Within r2SCAN, Ca3AgAl8 (R3m) is found to have a spectral width of the hyperbolic regime of 0.00 eV and a mean imaginary dielectric constant ε₂ due to interband transitions at wavelengths of 800 to 2500 nm of 40.
Within r2SCAN, monoclinic AgIn8Bi2 (C2/m) is found to have a spectral width of the hyperbolic regime of 0.00 eV and a mean imaginary dielectric constant ε₂ due to interband transitions at wavelengths of 800 to 2500 nm of 84.
Within r2SCAN, rhombohedral LaMg3Cu8 (R3m) is found to have a spectral width of the hyperbolic regime of 0.00 eV and a mean imaginary dielectric constant ε₂ due to interband transitions at wavelengths of 800 to 2500 nm of 61.
monoclinic La2Zn3In2 (C2/m) was studied in r2SCAN, where its spectral width of the hyperbolic regime equals 0.00 eV and its mean imaginary dielectric constant ε₂ due to interband transitions at wavelengths of 800 to 2500 nm equals 34.
Within r2SCAN, hexagonal Zr5Bi (P-62m) is found to have a spectral width of the hyperbolic regime of 0.00 eV and a mean imaginary dielectric constant ε₂ due to interband transitions at wavelengths of 800 to 2500 nm of 42.
monoclinic Y6PSe5 (C2/m) was studied in r2SCAN, where its spectral width of the hyperbolic regime equals 0.00 eV and its mean imaginary dielectric constant ε₂ due to interband transitions at wavelengths of 800 to 2500 nm equals 30.
orthorhombic Y6Ru2Al (Immm) was studied in r2SCAN, where its spectral width of the hyperbolic regime equals 0.00 eV and its mean imaginary dielectric constant ε₂ due to interband transitions at wavelengths of 800 to 2500 nm equals 37.
Within r2SCAN, La5Ni5Cu2 (C2/m) is found to have a spectral width of the hyperbolic regime of 0.00 eV and a mean imaginary dielectric constant ε₂ due to interband transitions at wavelengths of 800 to 2500 nm of 38.
Within r2SCAN, Pt2AuIn (I4/mmm) is found to have a spectral width of the hyperbolic regime of 0.00 eV and a mean imaginary dielectric constant ε₂ due to interband transitions at wavelengths of 800 to 2500 nm of 21.
Within r2SCAN, orthorhombic CaZnIn2 (Cmcm) is found to have a spectral width of the hyperbolic regime of 0.00 eV and a mean imaginary dielectric constant ε₂ due to interband transitions at wavelengths of 800 to 2500 nm of 34.
Within r2SCAN, tetragonal Y3ZnIn2 (P4/mmm) is found to have a spectral width of the hyperbolic regime of 0.00 eV and a mean imaginary dielectric constant ε₂ due to interband transitions at wavelengths of 800 to 2500 nm of 26.
Within r2SCAN, CaMg8Ag4 (I4/mmm) is found to have a spectral width of the hyperbolic regime of 0.00 eV and a mean imaginary dielectric constant ε₂ due to interband transitions at wavelengths of 800 to 2500 nm of 46.
Within r2SCAN, IrCu2Ga8 (C2/m) is found to have a spectral width of the hyperbolic regime of 0.00 eV and a mean imaginary dielectric constant ε₂ due to interband transitions at wavelengths of 800 to 2500 nm of 54.
Within r2SCAN, orthorhombic La3Pt4Ga4 (Immm) is found to have a spectral width of the hyperbolic regime of 0.00 eV and a mean imaginary dielectric constant ε₂ due to interband transitions at wavelengths of 800 to 2500 nm of 35.
orthorhombic TaNb5 (Cmmm) was studied in r2SCAN, where its spectral width of the hyperbolic regime equals 0.00 eV and its mean imaginary dielectric constant ε₂ due to interband transitions at wavelengths of 800 to 2500 nm equals 9.7.
Within r2SCAN, ScGa2Sn (P4/mmm) is found to have a spectral width of the hyperbolic regime of 0.00 eV and a mean imaginary dielectric constant ε₂ due to interband transitions at wavelengths of 800 to 2500 nm of 43.
Ba2Au4ZnGe3 (P-4m2) was studied in r2SCAN, where its spectral width of the hyperbolic regime equals 0.00 eV and its mean imaginary dielectric constant ε₂ due to interband transitions at wavelengths of 800 to 2500 nm equals 28.
orthorhombic Pt2In2Ga (Immm) was studied in r2SCAN, where its spectral width of the hyperbolic regime equals 0.00 eV and its mean imaginary dielectric constant ε₂ due to interband transitions at wavelengths of 800 to 2500 nm equals 17.
Zr5Ti (P-62m) was studied in r2SCAN, where its spectral width of the hyperbolic regime equals 0.00 eV and its mean imaginary dielectric constant ε₂ due to interband transitions at wavelengths of 800 to 2500 nm equals 52.
Within r2SCAN, tetragonal Mg5InAl (P4/mmm) is found to have a spectral width of the hyperbolic regime of 0.00 eV and a mean imaginary dielectric constant ε₂ due to interband transitions at wavelengths of 800 to 2500 nm of 49.
Within r2SCAN, tetragonal Hf2ZrPt (P4/mmm) is found to have a spectral width of the hyperbolic regime of 0.00 eV and a mean imaginary dielectric constant ε₂ due to interband transitions at wavelengths of 800 to 2500 nm of 46.
Within r2SCAN, tetragonal Zr2PdCu2 (P4/mbm) is found to have a spectral width of the hyperbolic regime of 0.00 eV and a mean imaginary dielectric constant ε₂ due to interband transitions at wavelengths of 800 to 2500 nm of 30.
orthorhombic CrRh4Ir (Cmmm) was studied in r2SCAN, where its spectral width of the hyperbolic regime equals 0.00 eV and its mean imaginary dielectric constant ε₂ due to interband transitions at wavelengths of 800 to 2500 nm equals 72.
Within r2SCAN, hexagonal BaSrPd4Si2 (P-6m2) is found to have a spectral width of the hyperbolic regime of 0.86 eV and a mean imaginary dielectric constant ε₂ due to interband transitions at wavelengths of 800 to 2500 nm of 6.5.
tetragonal HfPtGa5 (P4/mmm) was studied in r2SCAN, where its spectral width of the hyperbolic regime equals 0.00 eV and its mean imaginary dielectric constant ε₂ due to interband transitions at wavelengths of 800 to 2500 nm equals 39.
Within r2SCAN, rhombohedral LaCu2Si (R-3m) is found to have a spectral width of the hyperbolic regime of 0.00 eV and a mean imaginary dielectric constant ε₂ due to interband transitions at wavelengths of 800 to 2500 nm of 28.
Mg3Ru (Pmmn) was studied in r2SCAN, where its spectral width of the hyperbolic regime equals 0.00 eV and its mean imaginary dielectric constant ε₂ due to interband transitions at wavelengths of 800 to 2500 nm equals 38.
Within r2SCAN, monoclinic Ca4Sn5Ge2 (P2/m) is found to have a spectral width of the hyperbolic regime of 0.00 eV and a mean imaginary dielectric constant ε₂ due to interband transitions at wavelengths of 800 to 2500 nm of 43.
monoclinic Ni2Te3Se (C2/m) was studied in r²SCAN+rVV10, where its spectral width of the hyperbolic regime equals 0.00 eV and its mean imaginary dielectric constant ε₂ due to interband transitions at wavelengths of 800 to 2500 nm equals 43.
orthorhombic PtZnSi (Pnma) was studied in r2SCAN, where its spectral width of the hyperbolic regime equals 0.00 eV and its mean imaginary dielectric constant ε₂ due to interband transitions at wavelengths of 800 to 2500 nm equals 28.
orthorhombic Y4Pd3Ag (Pmm2) was studied in r2SCAN, where its spectral width of the hyperbolic regime equals 0.00 eV and its mean imaginary dielectric constant ε₂ due to interband transitions at wavelengths of 800 to 2500 nm equals 31.
Within r2SCAN, orthorhombic In5Ga3 (Cmmm) is found to have a spectral width of the hyperbolic regime of 0.00 eV and a mean imaginary dielectric constant ε₂ due to interband transitions at wavelengths of 800 to 2500 nm of 79.